Computed values

When an adsorbed O adatom on a free-standing single puckered layer of SnS is calculated with r2SCAN+rVV10 (remark: not checked against measurements), the formation energy when neutral (from O2 gas) is -1.14 eV.
When an oxygen-site vacancy in cubic yttrium oxide in Ia-3 (charge +1, spin 1/2, about C1 symmetry, nucleus: O with 4 Y at 2.21 to 2.37 Å, 2.21 Å from the atom with the most spin) is calculated with PBEsol on HSE06 geometries, the isotropic ¹⁷O hyperfine coupling a is -10.9 MHz, the axial ¹⁷O hyperfine coupling b (A∥ = a + 2b) is -2.84 MHz, the quadrupole coupling eQVzz/h of ¹⁷O is 0.82 MHz and the net spin on the atom (in its Voronoi cell) is 0.048 electrons.
When a surface Al atom (bonded to 6 Ni and 2 Al, and to 2 O of the adsorbate; 0.3 Å above the adsorbate-free surface's top heavy atom) beside reacted O3 (split into 3 × O (on Al and Ni)) on clean NiAl(110) slab (coverage 1.08 per nm²) is calculated with PBEsol ΔSCF on r2SCAN+rVV10 geometries (remark: its lab check passed, but had no case like this; its calibration, in a metal, may not carry over; other products may be lower), the core-level Al 2p3/2 binding energy (from the Fermi level, calibrated to one measured line) is 73.03 eV.
We ran HSE06 on r2SCAN geometries on a Ga atom (bonded to 4 O; 3.25 Å from the defect) at interstitial H (charge +1; as a hydroxyl; nearest metals Zn at 2.6 Å, In at 2.7 Å, In at 2.8 Å, Ga at 3.2 Å and Ga at 3.2 Å) in a-InGaZnO4 at a low density of 5.53 g/cm³ (remark: such values missed their lab check; a learned potential made the glass; includes a lasting rearrangement of the glass; the sign means little, as η is near 1) and found that its quadrupole coupling C_Q of ⁷¹Ga is -14.6 MHz.
When the initial uptake of bis(2,4-dimethylpentadienyl)ruthenium with no inhibitor on amorphous WO3 surface (4.1 OH nm⁻²) representing the native oxide on W compared with the amorphous SiO2 surface (4.1 OH nm⁻²) (precursor at 10 Pa) is calculated with transition-state theory on r2SCAN+rVV10 (no better than guessing on published processes) (remark: this method missed its lab check on sticking probabilities; first steps on ideal surfaces, not a film's selectivity; one patch of a glass that a learned potential made; the slab has a lower form; this approach missed its lab check on selectivity; uptake on SiO2 is rough), the log10 of the uptake rate on oxidised W over that on SiO2 (150 °C) is 9.6, the log10 of the uptake rate on oxidised W over that on SiO2 (250 °C) is 7.8 and the log10 of the uptake rate on oxidised W over that on SiO2 (350 °C) is 7.3.
When a Si vacancy near the SiO2/4H-SiC interface, with SiO2 on both polar faces (3.2 Å into the 4H-SiC from interface 1, the Si face, (0001), of 4H-SiC against SiO2) is calculated with TASK (remark: one site in one model; the defect moves or rebonds away from this site; the same calculation in HSE06 missed its lab check), the transition level above valence band of 4H-SiC (+2/+1) is 0.89 eV and the transition level above valence band of 4H-SiC (+1/-1) is 1.16 eV.
When cubic zinc-blende Al0.83Sc0.17N with 12.5% of the cations substituted by Y (stress-free, one quasi-random Al34Sc8Y6N48 cell) is calculated with HSE06 on r2SCAN+rVV10 geometries (remark: this method missed its lab check), the calculated band gap (counting any defect levels) is 4.0 eV.
We ran r2SCAN with HSE06 band edges on Mg on Nb's site in ferroelectric LiNbO3 in R3c (with the pure elements as reservoirs) (remark: not checked against measurements) and found that its formation energy with Fermi level in mid gap is 4.79 eV and its most stable charge with Fermi level in mid gap is -3 e.
We ran transition-state theory on r2SCAN+rVV10 on the reaction [C5H9O2]* + Mo(CO)6 → [C5H9O2]Mo(CO)5* + CO at a full inhibitor layer of pivalic acid (bound by tBuCOOH + OH* → C5H9O2* + H2O; 3.6 per nm²) on amorphous Al2O3 film surface with an areal OH density of 7.2/nm² (1.11 nm² cell, gas at 10 Pa) (remark: not checked against measurements; one patch of a glass that a learned potential made; the slab has a lower form; with estimated vibrations) and found that its log10 of the net rate per site in s⁻¹, ignoring competing reactions (150 °C) is -18.7, its log10 of the net rate per site in s⁻¹, ignoring competing reactions (250 °C) is -15.2 and its log10 of the net rate per site in s⁻¹, ignoring competing reactions (350 °C) is -12.8.
When gaseous C2F3 (name: trifluorovinyl radical) is calculated with ωB97M-V//ωB97X-D3(BJ), the C 2p share of the extra electron's orbital in the relaxed anion is 55 %, the C 2s share of the extra electron's orbital in the relaxed anion is 26 %, the F 2p share of the extra electron's orbital in the relaxed anion is 14 %, the share of the extra electron's orbital in the relaxed anion that lies outside the free atoms' occupied shells is 5 % and the root-mean-square radius of the extra electron's orbital in the relaxed anion is 1.3 Å.
When the scission by HF(aq) with HCl(aq) of the Si–N bond in the Si(NH2)2(OH)-NHSiH3 cluster model of SiN_x (3 further explicit waters, etchant at 1 mol/L, its parts already together, associative path) is calculated with ωB97M-V/C-PCM//B3LYP-D4 (remark: this method missed its lab check; probably overstates the barrier, as another protonated group would leave first; ωB97M-V's Si-N barriers are far below those from measured etch rates), the Gibbs energy barrier at 25 °C (largest rise from the reactants or any minimum reached first) is 42.2 kJ/mol and the log10 of the Eyring rate per bond in s⁻¹ (25 °C, 1 mol/L of preassociated etchant) is 5.4.
We ran RPBE//rev-vdW-DF2 on SiClOC(CH3)(CHC(CH3)(O))(a) fragmentation to acac(a) + SiCl(a) on (111)-oriented NiSi2 with a terminating layer of Si (acac: acetylacetonate) and found that its activation barrier from the adsorbed reactant is 1.00 eV.